First-principles data

Formula; Space group; System; Theory; Remark; Result
(110)-oriented Cr3V5 surface; P4/mmm; 8.2 Å film; PBEsol; -; mean density of states in a window of roughly ±0.2 eV centred on EF 1.111 states/eV per atom
IrIn; C2/m; (100) surface, 12.0 Å film; LDA; doubtful: the cells may differ in a second way, such as a distortion that only some of them made, so their differences needn't come from the stated change; mean density of states in a window of roughly ±0.2 eV centred on EF 0.637 states/eV per atom
SnCa3; P6_3/mmc; -; PBEsol; -; mean density of states in a window of roughly ±0.2 eV centred on EF 0.332 states/eV per atom
RuW4V5; P4/mmm; -; BEEF-vdW; -; mean density of states in a window of roughly ±0.2 eV centred on EF 0.596 states/eV per atom
Mo3Ti4; -; (10-11) surface slab, about 11 Å thick ({433} on the underlying cubic axes), with Hf for the outermost Ti; BEEF-vdW; -; mean density of states in a window of roughly ±0.2 eV centred on EF 1.422 states/eV per atom
(10-10)-oriented GaAg2PdY4 surface; R-3m; 7.2 Å film; r2SCAN+D3(BJ)+SOC; -; mean density of states in a window of roughly ±0.2 eV centred on EF 0.680 states/eV per atom
Ni2BaSi; Pmmn; -; PBEsol; -; "mean density of states in a window of roughly ±0.2 eV centred on EF 0.471 states/eV per atom; Voigt–Reuss–Hill shear modulus 24.97 GPa; aggregate Young's modulus Y (VRH) 66.91 GPa; Voigt-Reuss-Hill Poisson ratio ν_VRH 0.340; longitudinal sound velocity vl (polycrystalline) 4.104 km s⁻¹; transverse sound velocity vt of the polycrystalline aggregate 2.021 km s⁻¹"
(010)-oriented AgW5 surface; Cmmm; 13.9 Å film; HISS; -; mean density of states in a window of roughly ±0.2 eV centred on EF 0.666 states/eV per atom
(001)-oriented AgRhSr4 surface; C2/c; 11.5 Å film; r2SCAN+D3(BJ)-ATM; -; mean density of states in a window of roughly ±0.2 eV centred on EF 0.690 states/eV per atom
Sc2SbTe; P4/mmm; (110) surface, 14.5 Å film; r2SCAN; -; mean density of states in a window of roughly ±0.2 eV centred on EF 0.523 states/eV per atom
(010)-oriented YLa5Sb6 surface; C2/m; 6.8 Å film; PBEsol; doubtful; mean density of states in a window of roughly ±0.2 eV centred on EF 0.525 states/eV per atom
(110)-oriented CrMoTa4 surface; P4/mmm; 8.9 Å film; r2SCAN+rVV10; -; mean density of states in a window of roughly ±0.2 eV centred on EF 0.896 states/eV per atom
(100)-oriented PtTe5 surface; Cmmm; 8.2 Å film; optB86b-vdW; doubtful; mean density of states in a window of roughly ±0.2 eV centred on EF 0.624 states/eV per atom
AgSn; I4/m; (100) surface, 15.9 Å film; r2SCAN; -; mean density of states in a window of roughly ±0.2 eV centred on EF 0.401 states/eV per atom
(110)-oriented Ru2V3 surface; P4/mmm; 4.2 Å film; PBEsol; -; mean density of states in a window of roughly ±0.2 eV centred on EF 1.375 states/eV per atom
VMo; Pm-3m; (110) surface, 10.7 Å film; PBEsol; -; mean density of states in a window of roughly ±0.2 eV centred on EF 0.905 states/eV per atom
(110)-oriented In2Sc3Mg surface; P4/mmm; 7.5 Å film; HSE06; -; mean density of states in a window of roughly ±0.2 eV centred on EF 0.832 states/eV per atom
(110)-oriented ZnNiRuSc surface; F-43m; 4.3 Å film; HSE06; -; mean density of states in a window of roughly ±0.2 eV centred on EF 0.636 states/eV per atom
(11-20)-oriented AlLaSi2 surface; P-3m1; 6.2 Å film; HSE06; doubtful; mean density of states in a window of roughly ±0.2 eV centred on EF 0.215 states/eV per atom
CuTiHf; P4/nmm; -; MS0; -; mean density of states in a window of roughly ±0.2 eV centred on EF 0.518 states/eV per atom
(101)-oriented Ga5YLa4 surface; P4/mmm; 7.2 Å film; r2SCAN; -; mean density of states in a window of roughly ±0.2 eV centred on EF 0.695 states/eV per atom
Mo3TaSe8; Pm; nanosheet, 2 layers; r2SCAN+rVV10; -; mean density of states in a window of roughly ±0.2 eV centred on EF 0.341 states/eV per atom
(001)-oriented Sn6Ru4Ca surface; I-42m; 14.7 Å film; LDA; -; mean density of states in a window of roughly ±0.2 eV centred on EF 0.740 states/eV per atom
CuNi; I4_1/amd; -; HLE17; -; "mean density of states in a window of roughly ±0.2 eV centred on EF 0.684 states/eV per atom; avg. Fermi velocity vF 2.551 10⁵ m/s"
CoPt2Ni; -; (100) film, about 9 Å thick ({110} on the underlying tetragonal axes), with Ru for the outermost Pt; r2SCAN; -; "mean density of states in a window of roughly ±0.2 eV centred on EF 0.767 states/eV per atom; DOS spin polarization near EF -47.10 %; highest spin magnetic moment among all atomic sites 2.313 μ_B"
(10-10)-oriented BiAu surface; P6_3/mmc; 7.9 Å film; HSEsol; doubtful; mean density of states in a window of roughly ±0.2 eV centred on EF 0.241 states/eV per atom
(001)-oriented Ni4Nb surface; Imma; 6.1 Å film; HSE12; -; mean density of states in a window of roughly ±0.2 eV centred on EF 0.587 states/eV per atom
(001)-oriented Zn2Pt2Ti surface; C2/m; 13.3 Å film; r2SCAN; -; mean density of states in a window of roughly ±0.2 eV centred on EF 0.375 states/eV per atom
SnPd5; -; (110) surface slab, about 9 Å thick ({111} on the underlying cubic axes), with Ni for the outermost Pd; r2SCAN; -; "mean density of states in a window of roughly ±0.2 eV centred on EF 0.771 states/eV per atom; DOS spin polarization near EF -46.65 %; highest spin magnetic moment among all atomic sites 1.028 μ_B"
VNb3Te8; R-3m; nanosheet, 2 layers; rVV10; not the ground state; "mean density of states in a window of roughly ±0.2 eV centred on EF 0.544 states/eV per atom; DOS spin polarization near EF 9.44 %; highest spin magnetic moment among all atomic sites 1.723 μ_B"
(110)-oriented CoRu4Hf5 surface; P4/mmm; 4.5 Å film; PBEsol; -; mean density of states in a window of roughly ±0.2 eV centred on EF 0.649 states/eV per atom
(110)-oriented InZnPd2 surface; Fm-3m; 6.7 Å film; LDA; -; mean density of states in a window of roughly ±0.2 eV centred on EF 0.380 states/eV per atom